Relaxed structures from a DFT study of As on Te's site next to interstitial H in CdTe (F-43m)

They can include metastable forms, forms that only their symmetry keeps from distorting, and reference structures, such as a clean host or a free molecule. Many lattices were held, and may come from another functional. Learned potentials proposed many of the starting structures, and made any amorphous part.

A supercell with the defect (1 As, 108 Cd, 1 H and 107 Te atoms), relaxed in r2SCAN:
217
Lattice="0 0 19.6721 0 19.6724 0 -19.6724 0 0" pbc="T T T"
Cd -6.542 0.001 -0.002
Cd -16.361 3.311 0.005
Cd -9.831 3.28 0.002
Cd -3.306 3.296 0.04
Cd -6.559 6.559 0.002
Cd -16.393 9.842 0.001
Cd -9.835 9.837 0
Cd -3.276 9.847 0.006
Cd -13.114 13.114 0.001
Cd -6.557 13.116 0.006
Cd 0.001 13.13 -0.002
Cd -16.377 16.367 0.04
Cd -9.826 16.397 0.007
Cd -3.213 16.458 0.085
H -0.949 18.714 0.953
Te -11.47 1.639 1.641
Te -14.736 4.936 1.649
Te -8.191 4.914 1.642
Te -1.638 4.934 1.638
Te -18.033 8.202 1.64
Te -11.472 8.2 1.643
Te -4.919 8.2 1.638
Te -14.757 11.481 1.642
Te -8.199 11.473 1.641
Te -1.641 11.488 1.641
Te -11.472 14.753 1.638
Te -4.92 14.752 1.634
Te -14.737 18.033 1.639
Te -8.184 18.031 1.642
Te -4.904 1.62 1.658
Te -17.995 1.677 1.685
Te -18.052 14.767 1.658
As -1.837 17.83 1.841
Cd -0.083 16.455 3.217
Cd -3.212 19.588 3.211
Cd -13.108 3.274 3.282
Cd -6.548 3.268 3.278
Cd -0.042 3.295 3.305
Cd -16.399 6.565 3.282
Cd -9.833 6.554 3.278
Cd -3.286 6.567 3.285
Cd -13.118 9.839 3.278
Cd -6.56 9.837 3.281
Cd -0.007 9.846 3.275
Cd -16.404 13.123 3.278
Cd -9.836 13.113 3.281
Cd -3.289 13.126 3.288
Cd -13.105 16.386 3.286
Cd -6.546 16.384 3.289
Cd -16.377 19.632 3.305
Cd -9.826 19.666 3.275
Te -14.755 1.639 4.919
Te -8.196 1.638 4.919
Te -1.658 1.619 4.904
Te -18.033 4.917 4.918
Te -11.474 4.917 4.92
Te -4.918 4.917 4.918
Te -14.754 8.198 4.92
Te -8.198 8.194 4.92
Te -1.638 8.2 4.919
Te -18.034 11.475 4.919
Te -11.477 11.474 4.92
Te -4.922 11.471 4.922
Te -14.755 14.754 4.919
Te -8.2 14.751 4.922
Te -1.635 14.751 4.921
Te -18.052 18.014 4.906
Te -11.472 18.034 4.919
Te -4.918 18.039 4.918
Cd 0.001 0.002 6.542
Cd -3.278 3.268 6.548
Cd -16.404 16.394 6.549
Cd -3.29 16.385 6.545
Cd -13.114 -0.001 6.558
Cd -16.397 3.276 6.561
Cd -9.834 3.276 6.557
Cd -13.115 6.558 6.556
Cd -6.558 6.556 6.558
Cd -0.002 6.559 6.558
Cd -16.396 9.838 6.557
Cd -9.838 9.835 6.558
Cd -3.281 9.836 6.56
Cd -13.117 13.115 6.558
Cd -6.561 13.112 6.56
Cd -0.006 13.115 6.556
Cd -9.836 16.391 6.56
Cd -6.555 19.666 6.555
Te -18.037 1.636 8.195
Te -11.476 1.639 8.197
Te -4.919 1.638 8.196
Te -14.755 4.917 8.195
Te -8.197 4.916 8.198
Te -1.642 4.914 8.191
Te -18.033 8.196 8.197
Te -11.477 8.195 8.198
Te -4.919 8.194 8.198
Te -14.755 11.474 8.198
Te -8.2 11.472 8.2
Te -1.64 11.473 8.199
Te -18.034 14.753 8.197
Te -11.477 14.753 8.198
Te -4.921 14.751 8.2
Te -14.757 18.03 8.191
Te -8.198 18.032 8.198
Te -1.641 18.031 8.184
Cd -16.393 -0.002 9.83
Cd -9.834 -0.001 9.834
Cd -13.115 3.279 9.835
Cd -6.557 3.276 9.834
Cd -0.002 3.28 9.83
Cd -16.393 6.557 9.835
Cd -9.836 6.556 9.836
Cd -3.279 6.554 9.833
Cd -13.116 9.836 9.836
Cd -6.558 9.835 9.837
Cd -0.001 9.837 9.835
Cd -16.396 13.115 9.834
Cd -9.838 13.114 9.837
Cd -3.282 13.113 9.835
Cd -13.118 16.394 9.833
Cd -6.56 16.391 9.835
Cd -0.007 16.397 9.826
Cd -3.276 19.666 9.826
Te -14.756 1.639 11.473
Te -8.197 1.639 11.476
Te -1.64 1.639 11.47
Te -18.033 4.917 11.473
Te -11.476 4.917 11.476
Te -4.92 4.917 11.474
Te -14.755 8.196 11.476
Te -8.198 8.195 11.477
Te -1.643 8.2 11.472
Te -18.033 11.475 11.476
Te -11.477 11.474 11.477
Te -4.92 11.474 11.477
Te -14.755 14.753 11.474
Te -8.198 14.753 11.478
Te -1.638 14.753 11.472
Te -18.033 18.032 11.47
Te -11.471 18.029 11.472
Te -4.919 18.034 11.472
Cd -19.667 0.006 13.103
Cd -13.103 0.006 13.102
Cd -6.559 -0.001 13.113
Cd -16.393 3.281 13.112
Cd -9.835 3.279 13.115
Cd -3.282 3.274 13.108
Cd -19.667 6.57 13.102
Cd -13.115 6.558 13.114
Cd -6.557 6.558 13.114
Cd -16.393 9.838 13.115
Cd -9.837 9.836 13.115
Cd -3.279 9.84 13.117
Cd -13.115 13.116 13.115
Cd -6.558 13.115 13.116
Cd -0.002 13.114 13.113
Cd -16.399 16.391 13.108
Cd -9.833 16.394 13.118
Cd -3.286 16.387 13.105
Te -1.649 4.936 14.736
Te -14.736 18.023 14.736
Te -1.638 18.034 14.738
Te -18.033 1.64 14.757
Te -11.473 1.639 14.756
Te -4.918 1.639 14.755
Te -14.754 4.918 14.754
Te -8.195 4.917 14.755
Te -18.033 8.199 14.756
Te -11.476 8.196 14.755
Te -4.92 8.198 14.754
Te -14.755 11.477 14.755
Te -8.198 11.475 14.755
Te -1.642 11.481 14.758
Te -18.033 14.754 14.755
Te -11.474 14.753 14.755
Te -4.918 14.754 14.755
Te -8.19 18.03 14.758
Cd -9.831 -0.002 16.392
Cd -13.112 3.28 16.392
Cd -6.562 3.276 16.397
Cd -0.005 3.311 16.361
Cd -16.393 6.56 16.392
Cd -9.835 6.557 16.393
Cd -3.283 6.565 16.398
Cd -13.115 9.837 16.393
Cd -6.557 9.838 16.396
Cd -0.002 9.842 16.392
Cd -16.397 13.111 16.396
Cd -9.835 13.116 16.396
Cd -3.279 13.124 16.404
Cd -13.108 16.391 16.398
Cd -6.549 16.394 16.405
Cd -0.041 16.367 16.377
Cd -3.306 19.632 16.377
Cd -16.36 19.669 16.36
Te -14.756 1.64 18.033
Te -8.194 1.635 18.037
Te -1.685 1.677 17.995
Te -18.033 4.915 18.033
Te -11.473 4.916 18.033
Te -4.918 4.918 18.033
Te -14.755 8.198 18.033
Te -8.197 8.196 18.033
Te -1.64 8.202 18.033
Te -18.036 11.477 18.036
Te -11.476 11.475 18.033
Te -4.919 11.476 18.034
Te -14.755 14.754 18.033
Te -8.196 14.753 18.034
Te -17.994 17.988 17.994
Te -11.47 18.032 18.034
Te -1.658 14.767 18.052
Te -4.904 18.013 18.054
Cd -19.369 0.303 19.368
Cd -13.104 0.006 19.666
Cd -19.666 6.569 19.666
Cd -13.103 6.569 19.666
